Relaxed structures from a DFT study of the etch step *OH + *OH → *O + H2O(g) (H2O forming from OH and a neighbouring OH; once the site has reacted with 2 HF) on bare anatase TiO2(001)

They can include metastable forms and reference structures, such as a clean host or a free molecule. Learned potentials proposed many of the starting structures, and made any amorphous part.

A slab (F2H2O72Ti36), relaxed in r2SCAN+rVV10 with the first 54 atoms held:
112
Lattice="11.3252 0 0 0 11.3252 0 0 0 22.5" pbc="T T F"
O 3.769 2.027 6
O 7.544 2.027 6
O 11.319 2.027 6
O 3.769 5.802 6
O 7.544 5.802 6
O 11.319 5.802 6
O 3.769 9.577 6
O 7.544 9.577 6
O 11.319 9.577 6
Ti 3.769 3.681 6.552
Ti 7.544 3.681 6.552
Ti 11.319 3.681 6.552
Ti 3.769 7.456 6.552
Ti 7.544 7.456 6.552
Ti 11.319 7.456 6.552
Ti 3.769 11.231 6.552
Ti 7.544 11.231 6.552
Ti 11.319 11.231 6.552
O 1.882 0.134 6.915
O 5.657 0.134 6.915
O 9.432 0.134 6.915
O 1.882 3.909 6.915
O 5.657 3.909 6.915
O 9.432 3.909 6.915
O 1.882 7.684 6.915
O 5.657 7.684 6.915
O 9.432 7.684 6.915
O 3.769 3.637 8.476
O 7.544 3.637 8.476
O 11.319 3.637 8.476
O 3.769 7.412 8.476
O 7.544 7.412 8.476
O 11.319 7.412 8.476
O 3.769 11.187 8.476
O 7.544 11.187 8.476
O 11.319 11.187 8.476
Ti 1.881 3.761 8.87
Ti 5.657 3.761 8.87
Ti 9.432 3.761 8.87
Ti 1.881 7.536 8.87
Ti 5.657 7.536 8.87
Ti 9.432 7.536 8.87
Ti 1.881 11.311 8.87
Ti 5.657 11.311 8.87
Ti 9.432 11.311 8.87
O 1.881 1.839 9.29
O 5.657 1.839 9.29
O 9.432 1.839 9.29
O 1.881 5.614 9.29
O 5.657 5.614 9.29
O 9.432 5.614 9.29
O 1.881 9.389 9.29
O 5.657 9.389 9.29
O 9.432 9.389 9.29
O 1.909 11.284 10.844
O 9.411 11.284 10.844
O 1.882 3.725 10.854
O 5.66 3.733 10.86
O 9.437 3.725 10.854
O 1.857 7.502 10.873
O 5.66 7.502 10.862
O 9.462 7.501 10.873
O 5.66 11.273 10.86
Ti 1.88 1.856 11.259
Ti 5.659 1.876 11.273
Ti 9.438 1.858 11.259
Ti 1.836 5.63 11.284
Ti 9.482 5.632 11.284
Ti 5.66 5.652 11.289
Ti 1.86 9.421 11.261
Ti 5.66 9.424 11.289
Ti 9.46 9.424 11.261
O 11.322 9.414 11.608
O 3.774 1.759 11.665
O 7.546 1.758 11.665
O 11.322 1.761 11.667
O 3.762 5.536 11.691
O 7.557 5.536 11.691
O 11.322 5.518 11.681
O 3.762 9.308 11.68
O 7.557 9.307 11.68
O 1.874 1.988 13.211
O 5.66 2.004 13.229
O 9.445 1.987 13.211
O 5.659 9.548 13.246
O 1.838 9.651 13.23
O 9.481 9.65 13.231
O 1.851 5.672 13.269
O 9.468 5.673 13.269
O 5.659 5.782 13.256
Ti 3.775 1.791 13.587
Ti 7.544 1.79 13.587
Ti 11.322 2.026 13.62
Ti 3.764 5.538 13.595
Ti 7.555 5.538 13.595
Ti 11.322 9.28 13.624
Ti 3.755 9.354 13.587
Ti 7.563 9.353 13.587
Ti 11.322 5.762 13.768
O 11.323 7.577 13.764
O 3.77 0.136 14.139
O 7.549 0.135 14.139
O 3.776 3.874 14.137
O 7.543 3.875 14.137
O 3.714 7.691 14.106
O 7.604 7.69 14.106
O 11.322 3.757 14.318
O 11.322 0.978 15.015
H 11.314 3.831 15.283
H 11.322 0.066 15.382
F 11.321 9.829 15.377
F 11.318 5.806 15.583

A slab (F2H2O72Ti36), relaxed in r2SCAN+rVV10 with the first 54 atoms held:
112
Lattice="11.3252 0 0 0 11.3252 0 0 0 22.5" pbc="T T F"
O 3.769 2.027 6
O 7.544 2.027 6
O 11.319 2.027 6
O 3.769 5.802 6
O 7.544 5.802 6
O 11.319 5.802 6
O 3.769 9.577 6
O 7.544 9.577 6
O 11.319 9.577 6
Ti 3.769 3.681 6.552
Ti 7.544 3.681 6.552
Ti 11.319 3.681 6.552
Ti 3.769 7.456 6.552
Ti 7.544 7.456 6.552
Ti 11.319 7.456 6.552
Ti 3.769 11.231 6.552
Ti 7.544 11.231 6.552
Ti 11.319 11.231 6.552
O 1.882 0.134 6.915
O 5.657 0.134 6.915
O 9.432 0.134 6.915
O 1.882 3.909 6.915
O 5.657 3.909 6.915
O 9.432 3.909 6.915
O 1.882 7.684 6.915
O 5.657 7.684 6.915
O 9.432 7.684 6.915
O 3.769 3.637 8.476
O 7.544 3.637 8.476
O 11.319 3.637 8.476
O 3.769 7.412 8.476
O 7.544 7.412 8.476
O 11.319 7.412 8.476
O 3.769 11.187 8.476
O 7.544 11.187 8.476
O 11.319 11.187 8.476
Ti 1.881 3.761 8.87
Ti 5.657 3.761 8.87
Ti 9.432 3.761 8.87
Ti 1.881 7.536 8.87
Ti 5.657 7.536 8.87
Ti 9.432 7.536 8.87
Ti 1.881 11.311 8.87
Ti 5.657 11.311 8.87
Ti 9.432 11.311 8.87
O 1.881 1.839 9.29
O 5.657 1.839 9.29
O 9.432 1.839 9.29
O 1.881 5.614 9.29
O 5.657 5.614 9.29
O 9.432 5.614 9.29
O 1.881 9.389 9.29
O 5.657 9.389 9.29
O 9.432 9.389 9.29
O 1.874 3.73 10.844
O 9.39 7.509 10.846
O 5.652 3.721 10.857
O 9.448 3.731 10.857
O 1.922 7.501 10.858
O 5.655 7.506 10.86
O 1.87 11.283 10.872
O 5.65 11.279 10.865
O 9.453 11.28 10.87
Ti 1.921 5.63 11.231
Ti 9.388 5.644 11.238
Ti 1.843 1.861 11.276
Ti 5.658 1.873 11.292
Ti 9.481 1.863 11.288
Ti 5.655 5.65 11.262
Ti 1.834 9.413 11.289
Ti 5.655 9.429 11.292
Ti 9.48 9.416 11.288
O 7.528 5.524 11.645
O -0.001 5.662 11.57
O 0.004 1.822 11.678
O 3.756 1.767 11.695
O 7.558 1.755 11.683
O 3.777 5.527 11.663
O 3.763 9.313 11.691
O 7.545 9.321 11.693
O 11.32 9.312 11.654
O 1.87 5.594 13.211
O 5.659 5.748 13.221
O 9.422 5.765 13.178
O 5.668 1.993 13.255
O 9.463 2.032 13.258
O 1.847 2.118 13.268
O 1.854 9.438 13.258
O 9.461 9.424 13.258
O 5.65 9.52 13.263
Ti 0.011 5.768 13.432
Ti 3.768 1.791 13.602
Ti 7.566 1.755 13.588
Ti 3.786 5.531 13.6
Ti 7.539 5.576 13.587
Ti 3.754 9.274 13.59
Ti 7.552 9.291 13.593
Ti 0.028 1.941 13.751
Ti 11.318 9.241 13.767
O 0.011 0.043 13.919
O 0.021 7.446 14.047
O 3.719 0.126 14.103
O 7.586 0.088 14.097
O 3.752 7.595 14.109
O 7.533 7.618 14.135
O 3.811 3.888 14.175
O 7.608 3.931 14.173
O 11.086 3.997 14.197
H 10.167 3.95 14.507
H 11.292 11.301 14.888
F 11.301 1.876 15.557
F 11.286 9.53 15.553

A slab (F2H2O72Ti36), relaxed in r2SCAN+rVV10 with the first 54 atoms held:
112
Lattice="11.3252 0 0 0 11.3252 0 0 0 22.5" pbc="T T F"
O 3.769 2.027 6
O 7.544 2.027 6
O 11.319 2.027 6
O 3.769 5.802 6
O 7.544 5.802 6
O 11.319 5.802 6
O 3.769 9.577 6
O 7.544 9.577 6
O 11.319 9.577 6
Ti 3.769 3.681 6.552
Ti 7.544 3.681 6.552
Ti 11.319 3.681 6.552
Ti 3.769 7.456 6.552
Ti 7.544 7.456 6.552
Ti 11.319 7.456 6.552
Ti 3.769 11.231 6.552
Ti 7.544 11.231 6.552
Ti 11.319 11.231 6.552
O 1.882 0.134 6.915
O 5.657 0.134 6.915
O 9.432 0.134 6.915
O 1.882 3.909 6.915
O 5.657 3.909 6.915
O 9.432 3.909 6.915
O 1.882 7.684 6.915
O 5.657 7.684 6.915
O 9.432 7.684 6.915
O 3.769 3.637 8.476
O 7.544 3.637 8.476
O 11.319 3.637 8.476
O 3.769 7.412 8.476
O 7.544 7.412 8.476
O 11.319 7.412 8.476
O 3.769 11.187 8.476
O 7.544 11.187 8.476
O 11.319 11.187 8.476
Ti 1.881 3.761 8.87
Ti 5.657 3.761 8.87
Ti 9.432 3.761 8.87
Ti 1.881 7.536 8.87
Ti 5.657 7.536 8.87
Ti 9.432 7.536 8.87
Ti 1.881 11.311 8.87
Ti 5.657 11.311 8.87
Ti 9.432 11.311 8.87
O 1.881 1.839 9.29
O 5.657 1.839 9.29
O 9.432 1.839 9.29
O 1.881 5.614 9.29
O 5.657 5.614 9.29
O 9.432 5.614 9.29
O 1.881 9.389 9.29
O 5.657 9.389 9.29
O 9.432 9.389 9.29
O 1.859 3.725 10.846
O 9.395 7.519 10.81
O 5.672 3.719 10.873
O 9.429 3.729 10.877
O 1.923 7.496 10.864
O 5.647 7.503 10.861
O 1.814 11.291 10.871
O 5.638 11.274 10.861
O 9.474 11.275 10.87
Ti 1.931 5.624 11.245
Ti 9.368 5.64 11.235
Ti 9.38 1.848 11.292
Ti 1.83 1.869 11.303
Ti 5.692 1.859 11.304
Ti 5.708 5.631 11.3
Ti 1.848 9.421 11.262
Ti 5.642 9.409 11.276
Ti 9.456 9.397 11.259
O 0.015 5.619 11.6
O 7.54 1.728 11.685
O 3.738 1.771 11.711
O 3.783 5.515 11.684
O 7.553 5.566 11.672
O 11.323 9.236 11.659
O 3.737 9.335 11.673
O 7.55 9.322 11.667
O 11.283 1.846 11.763
O 9.492 6.12 13.091
O 1.854 5.589 13.243
O 5.672 5.802 13.247
O 9.488 9.438 13.225
O 5.634 9.498 13.224
O 1.819 9.576 13.239
O 5.687 1.901 13.272
O 9.38 1.955 13.282
O 1.818 2.172 13.271
Ti 11.317 5.828 13.456
Ti 3.76 1.802 13.605
Ti 3.813 5.538 13.6
Ti 3.74 9.333 13.585
Ti 7.548 9.373 13.582
Ti 11.262 2.277 13.69
Ti 7.608 6.002 13.714
Ti 0.006 9.142 13.665
Ti 7.531 1.521 13.79
O 3.696 0.13 14.11
O 3.83 3.879 14.139
O 3.695 7.661 14.09
O 0.141 7.477 14.227
O 7.583 11.144 14.204
O 10.827 4.112 14.293
O 7.55 7.801 14.391
H 9.867 4.181 14.567
O 8.035 4.773 14.731
O 11.306 1.315 15.14
F 11.281 10.095 15.21
H 11.29 0.359 15.359
F 7.467 2.239 15.39

A slab (F2H2O72Ti36), relaxed in r2SCAN+rVV10 with the first 54 atoms held:
112
Lattice="11.3252 0 0 0 11.3252 0 0 0 22.5" pbc="T T F"
O 3.769 2.027 6
O 7.544 2.027 6
O 11.319 2.027 6
O 3.769 5.802 6
O 7.544 5.802 6
O 11.319 5.802 6
O 3.769 9.577 6
O 7.544 9.577 6
O 11.319 9.577 6
Ti 3.769 3.681 6.552
Ti 7.544 3.681 6.552
Ti 11.319 3.681 6.552
Ti 3.769 7.456 6.552
Ti 7.544 7.456 6.552
Ti 11.319 7.456 6.552
Ti 3.769 11.231 6.552
Ti 7.544 11.231 6.552
Ti 11.319 11.231 6.552
O 1.882 0.134 6.915
O 5.657 0.134 6.915
O 9.432 0.134 6.915
O 1.882 3.909 6.915
O 5.657 3.909 6.915
O 9.432 3.909 6.915
O 1.882 7.684 6.915
O 5.657 7.684 6.915
O 9.432 7.684 6.915
O 3.769 3.637 8.476
O 7.544 3.637 8.476
O 11.319 3.637 8.476
O 3.769 7.412 8.476
O 7.544 7.412 8.476
O 11.319 7.412 8.476
O 3.769 11.187 8.476
O 7.544 11.187 8.476
O 11.319 11.187 8.476
Ti 1.881 3.761 8.87
Ti 5.657 3.761 8.87
Ti 9.432 3.761 8.87
Ti 1.881 7.536 8.87
Ti 5.657 7.536 8.87
Ti 9.432 7.536 8.87
Ti 1.881 11.311 8.87
Ti 5.657 11.311 8.87
Ti 9.432 11.311 8.87
O 1.881 1.839 9.29
O 5.657 1.839 9.29
O 9.432 1.839 9.29
O 1.881 5.614 9.29
O 5.657 5.614 9.29
O 9.432 5.614 9.29
O 1.881 9.389 9.29
O 5.657 9.389 9.29
O 9.432 9.389 9.29
O 1.873 3.749 10.796
O 5.653 3.723 10.854
O 9.447 3.724 10.861
O 1.904 7.502 10.87
O 5.646 7.501 10.863
O 9.437 7.511 10.864
O 1.906 11.285 10.879
O 5.628 11.271 10.881
O 9.436 11.272 10.865
Ti 1.93 1.876 11.24
Ti 1.921 5.631 11.224
Ti 9.398 5.641 11.238
Ti 9.409 1.841 11.263
Ti 5.604 1.852 11.307
Ti 5.662 5.633 11.253
Ti 1.892 9.423 11.313
Ti 5.6 9.412 11.321
Ti 9.508 9.415 11.316
O 11.323 1.774 11.617
O 7.546 5.543 11.645
O 0.001 5.622 11.604
O 7.542 1.747 11.671
O 3.745 1.811 11.693
O 3.772 5.534 11.657
O 3.757 9.315 11.732
O 7.553 9.319 11.726
O 0.023 9.365 11.707
O 1.807 2.515 13.103
O 5.66 2.046 13.243
O 9.465 1.96 13.247
O 1.857 5.505 13.211
O 5.669 5.687 13.206
O 9.447 5.689 13.195
O 1.89 9.407 13.325
O 5.621 9.393 13.296
O 9.497 9.489 13.298
Ti 0.053 2.057 13.476
Ti 0.015 5.699 13.465
Ti 7.521 1.747 13.584
Ti 3.787 5.573 13.603
Ti 7.546 5.555 13.59
Ti 7.549 9.269 13.596
Ti 3.72 2.271 13.713
Ti 3.76 9.032 13.795
Ti 0.019 9.186 13.813
O 0.033 7.402 14.042
O 7.528 0.073 14.062
O 7.583 7.574 14.109
O 0.469 0.468 14.246
O 7.639 3.904 14.175
O 3.709 7.323 14.233
O 11.043 3.889 14.328
H 10.085 3.871 14.512
O 3.815 4.04 14.467
H 1.402 0.421 14.564
O 3.31 1.03 14.704
F 3.823 9.792 15.374
F 11.251 9.582 15.529

A slab (F2O71Ti36), relaxed in r2SCAN+rVV10 with the first 54 atoms held:
109
Lattice="11.3252 0 0 0 11.3252 0 0 0 22.5" pbc="T T F"
O 3.769 2.027 6
O 7.544 2.027 6
O 11.319 2.027 6
O 3.769 5.802 6
O 7.544 5.802 6
O 11.319 5.802 6
O 3.769 9.577 6
O 7.544 9.577 6
O 11.319 9.577 6
Ti 3.769 3.681 6.552
Ti 7.544 3.681 6.552
Ti 11.319 3.681 6.552
Ti 3.769 7.456 6.552
Ti 7.544 7.456 6.552
Ti 11.319 7.456 6.552
Ti 3.769 11.231 6.552
Ti 7.544 11.231 6.552
Ti 11.319 11.231 6.552
O 1.882 0.134 6.915
O 5.657 0.134 6.915
O 9.432 0.134 6.915
O 1.882 3.909 6.915
O 5.657 3.909 6.915
O 9.432 3.909 6.915
O 1.882 7.684 6.915
O 5.657 7.684 6.915
O 9.432 7.684 6.915
O 3.769 3.637 8.476
O 7.544 3.637 8.476
O 11.319 3.637 8.476
O 3.769 7.412 8.476
O 7.544 7.412 8.476
O 11.319 7.412 8.476
O 3.769 11.187 8.476
O 7.544 11.187 8.476
O 11.319 11.187 8.476
Ti 1.882 3.761 8.87
Ti 5.657 3.761 8.87
Ti 9.432 3.761 8.87
Ti 1.882 7.536 8.87
Ti 5.657 7.536 8.87
Ti 9.432 7.536 8.87
Ti 1.882 11.311 8.87
Ti 5.657 11.311 8.87
Ti 9.432 11.311 8.87
O 1.882 1.839 9.29
O 5.657 1.839 9.29
O 9.432 1.839 9.29
O 1.882 5.614 9.29
O 5.657 5.614 9.29
O 9.432 5.614 9.29
O 1.882 9.389 9.29
O 5.657 9.389 9.29
O 9.432 9.389 9.29
O 1.892 3.73 10.852
O 5.658 3.721 10.859
O 9.423 3.73 10.852
O 1.917 7.502 10.852
O 5.658 7.508 10.86
O 9.398 7.501 10.852
O 1.818 11.281 10.872
O 5.658 11.277 10.861
O 9.498 11.281 10.872
Ti 1.915 5.636 11.247
Ti 9.4 5.637 11.247
Ti 1.847 1.859 11.283
Ti 5.658 1.873 11.289
Ti 9.467 1.861 11.283
Ti 5.658 5.653 11.267
Ti 1.842 9.411 11.283
Ti 5.658 9.429 11.295
Ti 9.474 9.413 11.283
O 11.32 5.603 11.617
O 3.757 1.747 11.681
O 7.558 1.747 11.681
O 11.32 1.909 11.7
O 3.783 5.523 11.657
O 7.533 5.522 11.657
O 11.32 9.241 11.672
O 3.755 9.33 11.686
O 7.56 9.33 11.686
O 5.658 1.99 13.245
O 1.887 5.741 13.195
O 9.429 5.741 13.196
O 5.658 5.781 13.228
O 5.658 9.527 13.246
O 1.854 2.019 13.253
O 9.461 2.019 13.253
O 1.831 9.481 13.253
O 9.484 9.481 13.253
Ti 11.32 5.694 13.503
Ti 3.758 1.768 13.592
Ti 7.557 1.768 13.592
Ti 3.778 5.554 13.591
Ti 7.537 5.554 13.591
Ti 3.753 9.316 13.595
Ti 7.562 9.316 13.595
Ti 11.32 2.314 13.701
Ti 11.32 9.083 13.725
O 3.744 0.102 14.106
O 7.57 0.102 14.106
O 3.773 3.903 14.136
O 7.543 3.902 14.137
O 3.757 7.65 14.127
O 7.558 7.65 14.127
O 11.32 4.015 14.24
O 11.32 7.39 14.242
F 11.32 1.341 15.162
F 11.32 10.006 15.224

A slab (F2O71Ti36), relaxed in r2SCAN+rVV10 with the first 54 atoms held:
109
Lattice="11.3252 0 0 0 11.3252 0 0 0 22.5" pbc="T T F"
O 3.769 2.027 6
O 7.544 2.027 6
O 11.319 2.027 6
O 3.769 5.802 6
O 7.544 5.802 6
O 11.319 5.802 6
O 3.769 9.577 6
O 7.544 9.577 6
O 11.319 9.577 6
Ti 3.769 3.681 6.552
Ti 7.544 3.681 6.552
Ti 11.319 3.681 6.552
Ti 3.769 7.456 6.552
Ti 7.544 7.456 6.552
Ti 11.319 7.456 6.552
Ti 3.769 11.231 6.552
Ti 7.544 11.231 6.552
Ti 11.319 11.231 6.552
O 1.882 0.134 6.915
O 5.657 0.134 6.915
O 9.432 0.134 6.915
O 1.882 3.909 6.915
O 5.657 3.909 6.915
O 9.432 3.909 6.915
O 1.882 7.684 6.915
O 5.657 7.684 6.915
O 9.432 7.684 6.915
O 3.769 3.637 8.476
O 7.544 3.637 8.476
O 11.319 3.637 8.476
O 3.769 7.412 8.476
O 7.544 7.412 8.476
O 11.319 7.412 8.476
O 3.769 11.187 8.476
O 7.544 11.187 8.476
O 11.319 11.187 8.476
Ti 1.881 3.761 8.87
Ti 5.657 3.761 8.87
Ti 9.432 3.761 8.87
Ti 1.881 7.536 8.87
Ti 5.657 7.536 8.87
Ti 9.432 7.536 8.87
Ti 1.881 11.311 8.87
Ti 5.657 11.311 8.87
Ti 9.432 11.311 8.87
O 1.881 1.839 9.29
O 5.657 1.839 9.29
O 9.432 1.839 9.29
O 1.881 5.614 9.29
O 5.657 5.614 9.29
O 9.432 5.614 9.29
O 1.881 9.389 9.29
O 5.657 9.389 9.29
O 9.432 9.389 9.29
O 1.893 3.73 10.853
O 5.659 3.721 10.859
O 9.425 3.73 10.852
O 1.918 7.502 10.852
O 5.659 7.509 10.86
O 9.4 7.502 10.852
O 1.819 11.281 10.872
O 5.659 11.277 10.861
O 9.498 11.281 10.872
Ti 1.916 5.636 11.247
Ti 9.402 5.637 11.247
Ti 1.849 1.859 11.282
Ti 5.659 1.873 11.289
Ti 9.469 1.86 11.282
Ti 5.659 5.653 11.267
Ti 1.842 9.411 11.282
Ti 5.659 9.429 11.294
Ti 9.475 9.413 11.283
O 11.321 5.603 11.617
O 3.758 1.747 11.681
O 7.559 1.747 11.681
O 11.321 1.909 11.7
O 3.783 5.523 11.657
O 7.534 5.523 11.657
O 11.321 9.241 11.671
O 3.756 9.33 11.685
O 7.561 9.33 11.685
O 5.659 1.991 13.245
O 1.887 5.741 13.195
O 9.43 5.741 13.195
O 5.659 5.781 13.227
O 5.658 9.527 13.246
O 1.855 2.02 13.253
O 9.462 2.019 13.253
O 1.832 9.481 13.253
O 9.485 9.481 13.253
Ti 11.321 5.695 13.503
Ti 3.759 1.768 13.592
Ti 7.558 1.768 13.592
Ti 3.779 5.555 13.591
Ti 7.538 5.555 13.591
Ti 3.754 9.317 13.594
Ti 7.563 9.316 13.594
Ti 11.321 2.314 13.701
Ti 11.321 9.083 13.725
O 3.746 0.102 14.106
O 7.572 0.102 14.106
O 3.774 3.904 14.136
O 7.544 3.903 14.136
O 3.758 7.65 14.127
O 7.56 7.65 14.127
O 11.321 4.015 14.24
O 11.321 7.39 14.242
F 11.321 1.341 15.162
F 11.321 10.006 15.224

A slab (F2O71Ti36), relaxed in r2SCAN+rVV10 with the first 54 atoms held:
109
Lattice="11.3252 0 0 0 11.3252 0 0 0 22.5" pbc="T T F"
O 3.769 2.027 6
O 7.544 2.027 6
O 11.319 2.027 6
O 3.769 5.802 6
O 7.544 5.802 6
O 11.319 5.802 6
O 3.769 9.577 6
O 7.544 9.577 6
O 11.319 9.577 6
Ti 3.769 3.681 6.552
Ti 7.544 3.681 6.552
Ti 11.319 3.681 6.552
Ti 3.769 7.456 6.552
Ti 7.544 7.456 6.552
Ti 11.319 7.456 6.552
Ti 3.769 11.231 6.552
Ti 7.544 11.231 6.552
Ti 11.319 11.231 6.552
O 1.882 0.134 6.915
O 5.657 0.134 6.915
O 9.432 0.134 6.915
O 1.882 3.909 6.915
O 5.657 3.909 6.915
O 9.432 3.909 6.915
O 1.882 7.684 6.915
O 5.657 7.684 6.915
O 9.432 7.684 6.915
O 3.769 3.637 8.476
O 7.544 3.637 8.476
O 11.319 3.637 8.476
O 3.769 7.412 8.476
O 7.544 7.412 8.476
O 11.319 7.412 8.476
O 3.769 11.187 8.476
O 7.544 11.187 8.476
O 11.319 11.187 8.476
Ti 1.881 3.761 8.87
Ti 5.657 3.761 8.87
Ti 9.432 3.761 8.87
Ti 1.881 7.536 8.87
Ti 5.657 7.536 8.87
Ti 9.432 7.536 8.87
Ti 1.881 11.311 8.87
Ti 5.657 11.311 8.87
Ti 9.432 11.311 8.87
O 1.881 1.839 9.29
O 5.657 1.839 9.29
O 9.432 1.839 9.29
O 1.881 5.614 9.29
O 5.657 5.614 9.29
O 9.432 5.614 9.29
O 1.881 9.389 9.29
O 5.657 9.389 9.29
O 9.432 9.389 9.29
O 2.023 3.759 10.815
O 5.706 7.505 10.846
O 5.711 11.259 10.848
O 5.524 3.734 10.882
O 9.448 3.746 10.872
O 1.863 7.504 10.856
O 9.434 7.487 10.856
O 1.831 11.278 10.862
O 9.45 11.274 10.888
Ti 1.914 5.641 11.209
Ti 1.831 9.444 11.238
Ti 1.815 1.903 11.274
Ti 5.612 1.85 11.278
Ti 5.641 5.638 11.267
Ti 9.447 5.614 11.258
Ti 5.703 9.411 11.254
Ti 9.46 9.431 11.263
Ti 9.556 1.863 11.402
O 0.068 1.86 11.51
O 3.769 9.373 11.624
O 3.773 1.491 11.736
O 7.446 1.774 11.692
O 7.544 5.539 11.697
O 0.032 5.615 11.711
O 3.773 5.794 11.691
O 7.573 9.315 11.684
O 11.315 9.305 11.661
O 9.365 1.926 13.212
O 2.151 2.552 13.187
O 1.941 5.366 13.214
O 1.85 9.45 13.195
O 5.652 9.422 13.215
O 9.474 5.631 13.289
O 5.641 5.78 13.264
O 9.49 9.418 13.255
O 5.56 2.004 13.366
Ti 3.77 9.431 13.498
Ti 3.831 1.523 13.644
Ti 7.59 1.711 13.577
Ti 7.544 5.536 13.617
Ti 7.574 9.302 13.601
Ti 11.29 5.716 13.653
Ti 3.838 6.058 13.668
Ti 0.01 9.147 13.658
O 7.507 3.885 14.125
O 7.52 11.317 14.066
O 0.125 7.424 14.197
O 7.573 7.625 14.155
O 3.684 7.742 14.249
O 3.723 11.157 14.175
Ti 2.084 3.863 14.497
O 0.412 4.414 14.911
O 3.55 4.863 14.991
F 0.057 10.235 15.049
F 3.211 2.372 15.319
